Computed values

aqueous-phase [ZrF₂(OH)₃(H₂O)]−, octahedral, S = 0
functional: B3LYP-D4/C-PCM with no outer waters
min. bond length (Zr-F): 2.038 Å
maximum Zr–F bond length: 2.046 Å
shortest zirconium–hydroxide bond length: 2.024 Å
d_max(Zr–OH): 2.064 Å
Zr–OH2 bond length: 2.405 Å